| Crystal | Case | Method | Remark | Result |
|---|---|---|---|---|
| clean (100) surface of TiN | reaction [C6H6N]* + W(CO)6 → [C6H6N]W(CO)5* + CO at a full inhibitor layer of aniline (bound by aniline → C6H6N* + ½ H2; 4.5 per nm²), 1.78 nm² supercell, gas pressure 10 Pa | transition-state theory on r2SCAN+rVV10 | not checked against measurements; from a constrained structure, not a true saddle; its electronic state is in doubt; the final products' energy is unknown; with estimated vibrations | log10(net TOF / s⁻¹) at 150 °C, without competing reactions -62.6; log10(net TOF / s⁻¹) at 250 °C, without competing reactions -51.0; log10(net TOF / s⁻¹) at 350 °C, without competing reactions -43.1 |
| amorphous SiO2 with 4.1 OH/nm² | reaction O-H* + CoCp(CO)2 → O-Co(CO)2* + CpH (CoCp(CO)2 = dicarbonyl(cyclopentadienyl)cobalt) at a full inhibitor layer of (dimethylamino)trimethylsilane (bound by SiMe3(NMe2) + H* → SiC3H9* + C2H7N; 2.8 per nm²), less one molecule per cell,, 1.45 nm² supercell, gas pressure 10 Pa | transition-state theory on r2SCAN+rVV10 | not checked against measurements; one patch of a glass that a learned potential made; the slab has a lower form; with estimated vibrations | log10(net TOF / s⁻¹) at 150 °C, without competing reactions -19.4; log10(net TOF / s⁻¹) at 250 °C, without competing reactions -15.8; log10(net TOF / s⁻¹) at 350 °C, without competing reactions -13.3 |
| clean (111) surface of copper | reaction C4H9S* → C4H9* + S* at a full inhibitor layer of butanethiol (bound by BuSH → C4H9S* + ½ H2; 6.1 per nm²), slab cell with a surface area of 1.48 nm² | transition-state theory on rev-vdW-DF2//r2SCAN+rVV10 | r2SCAN+rVV10 missed its lab check on layers' densities and losses; the product can fall back, so it assumes a further step that takes 1 s; the products may lie far above their lowest places; with estimated vibrations | log10(net TOF / s⁻¹) at 150 °C, without competing reactions -14.9 |
| clean (110) surface of tungsten | reaction Hf(NMe2)4 → C8H23HfN4* + H* (by C-H scission; Hf(NMe2)4 = tetrakis(dimethylamido)hafnium) at a full inhibitor layer of tris(dimethylamino)(methyl)silane (bound by SiMe(NMe2)3 → SiC5H15N2* + C2H6N*; 1.3 per nm²), 1.48 nm² supercell, gas pressure 10 Pa | transition-state theory on optB88-vdW//r2SCAN+rVV10 | not checked against measurements; a product has no bond to the surface, and might desorb; an unconfirmed saddle; assumes that the H is carried off; the inhibitors move aside, over an unknown barrier; with estimated vibrations | log10(net TOF / s⁻¹) at 150 °C, without competing reactions -15.7; log10(net TOF / s⁻¹) at 250 °C, without competing reactions -14.0; log10(net TOF / s⁻¹) at 350 °C, without competing reactions -12.8 |
| amorphous HfO2 with 6.7 OH/nm² | reaction O-H* + Hf(NO3)4 → O-Hf(NO3)3* + HNO3 at a full inhibitor layer of aniline (bound by aniline + OH* → C6H6N* + H2O; 4.2 per nm²), 1.19 nm² supercell, gas pressure 10 Pa | transition-state theory on r2SCAN+rVV10 | not checked against measurements; a surface atom is drawn up, over an unknown barrier; from a constrained structure, not a true saddle; one patch of a glass that a learned potential made; the top may be a constrained point on the way into the layer; with estimated vibrations | log10(net TOF / s⁻¹) at 150 °C, without competing reactions -24.4; log10(net TOF / s⁻¹) at 250 °C, without competing reactions -19.4; log10(net TOF / s⁻¹) at 350 °C, without competing reactions -16.2 |
| amorphous Ta2O5 with 4.7 OH per nm², carrying the product of Ru(chd)(CO)3 → Ru(chd)(CO)2* + CO | reaction Ru(chd)(CO)2* + H2 → Ru(chd)(CO)(H2)* + CO, 1.27 nm² cell, gas at 10 Pa | transition-state theory on optB88-vdW//r2SCAN+rVV10 | not checked against measurements; one patch of a glass that a learned potential made; the ligand could probably leave far faster unaided; the precursor's own reaction is doubtful; the slab has a lower form; with estimated vibrations | log10(net TOF / s⁻¹) at 150 °C, without competing reactions -15.6; log10(net TOF / s⁻¹) at 250 °C, without competing reactions -11.9; log10(net TOF / s⁻¹) at 350 °C, without competing reactions -9.3; log10(net TOF / s⁻¹) at 450 °C, without competing reactions -7.5 |
| bare Mo(110) | reaction AlCl3 → AlCl2* + Cl* at a full inhibitor layer of butanethiol (bound by BuSH → C4H9S* + ½ H2; 5.9 per nm²), 1.54 nm² cell, gas at 10 Pa | transition-state theory on r2SCAN+rVV10 | not checked against measurements; from a constrained structure, not a true saddle; other bonds change too; the inhibitors move aside, over an unknown barrier; the top may be a constrained point on the way into the layer; with estimated vibrations | log10(net TOF / s⁻¹) at 150 °C, without competing reactions -25.7; log10(net TOF / s⁻¹) at 250 °C, without competing reactions -20.7; log10(net TOF / s⁻¹) at 350 °C, without competing reactions -17.3 |
| clean (0001) surface of ruthenium | reaction C3H4F3S* → C3H3F3 + SH* at a full inhibitor layer of CF3C2H4SH (bound by CF3C2H4SH → C3H4SF3* + ½ H2; 5.7 per nm²), slab cell with a surface area of 1.57 nm² | transition-state theory on rev-vdW-DF2//r2SCAN+rVV10 | r2SCAN+rVV10 missed its lab check on layers' densities and losses; the loss may only thin the layer; with estimated vibrations | log10(net TOF / s⁻¹) at 150 °C, without competing reactions -8.6; log10(net TOF / s⁻¹) at 250 °C, without competing reactions -4.5; log10(net TOF / s⁻¹) at 350 °C, without competing reactions -1.6; log10(net TOF / s⁻¹) at 450 °C, without competing reactions 0.4 |
| model Ru native oxide: disordered RuO2 overlayer on Ru(0001), 3.8 OH per nm² | reaction O-H* + Mo(NMe2)4 → O-Mo(NMe2)3* + HNMe2 (Mo(NMe2)4 = tetrakis(dimethylamido)molybdenum), 1.57 nm² supercell, gas pressure 10 Pa | transition-state theory on r2SCAN+rVV10 | this method missed its lab check on sticking probabilities; a lower path may exist; includes a change of the surface's moments; includes a rearrangement of the surface; one patch of a glass that a learned potential made | log10(net TOF / s⁻¹) at 150 °C, without competing reactions 4.2; log10(net TOF / s⁻¹) at 250 °C, without competing reactions 4.1; log10(net TOF / s⁻¹) at 350 °C, without competing reactions 4.1; log10(net TOF / s⁻¹) at 450 °C, without competing reactions 4.1 |
| native oxide of Co metal (wurtzite CoO(0001) model, 5.7 bridging OH groups per nm²) | reaction [C6H6N]* + Ru(EtCp)2 → EtCp* + [C6H6N]Ru(EtCp) (Ru(EtCp)2 = bis(ethylcyclopentadienyl)ruthenium) at a full inhibitor layer of aniline (bound by aniline + OH* → C6H6N* + H2O; 3.6 per nm²), less one molecule per cell,, 1.40 nm² supercell, gas pressure 10 Pa | transition-state theory on rev-vdW-DF2//r2SCAN+rVV10 | not checked against measurements; from a constrained structure, not a true saddle; this method nearly closes the oxide's gap; with estimated vibrations | log10(net TOF / s⁻¹) at 150 °C, without competing reactions -28.0; log10(net TOF / s⁻¹) at 250 °C, without competing reactions -23.0; log10(net TOF / s⁻¹) at 350 °C, without competing reactions -19.6 |
| amorphous MoO3 with 4.1 OH per nm² (a model of molybdenum's native oxide), carrying the product of Ru(chd)(CO)3 → Ru(chd)(CO)2* + CO | reaction Ru(chd)(CO)2* + H2 → Ru(chd)(CO)2(H2) (which leaves the surface), 1.46 nm² supercell, gas pressure 10 Pa | transition-state theory on optB88-vdW//r2SCAN+rVV10 | not checked against measurements; a spin crossing wasn't calculated; its electronic state is in doubt; no saddle was found; one patch of a glass that a learned potential made; the barrier from the intact adsorbed state is unknown; the precursor's own reaction is doubtful | log10(net TOF / s⁻¹) at 150 °C, without competing reactions -10.1; log10(net TOF / s⁻¹) at 250 °C, without competing reactions -6.7; log10(net TOF / s⁻¹) at 350 °C, without competing reactions -4.3; log10(net TOF / s⁻¹) at 450 °C, without competing reactions -2.7 |
| amorphous WO3 with 4.1 OH per nm² (a model of tungsten's native oxide), carrying the product of O-H* + Ru(acac)3 → O-Ru(acac)2* + Hacac | reaction Ru(acac)2* + H2 → RuH(acac)* + Hacac, 1.46 nm² cell, gas at 10 Pa | transition-state theory on r2SCAN+rVV10 | not checked against measurements; an approximate top, which may be no true saddle; an unconfirmed saddle; one patch of a glass that a learned potential made; the precursor's own reaction is doubtful; with estimated vibrations | log10(net TOF / s⁻¹) at 150 °C, without competing reactions -13.6; log10(net TOF / s⁻¹) at 250 °C, without competing reactions -10.4; log10(net TOF / s⁻¹) at 350 °C, without competing reactions -8.2; log10(net TOF / s⁻¹) at 450 °C, without competing reactions -6.6 |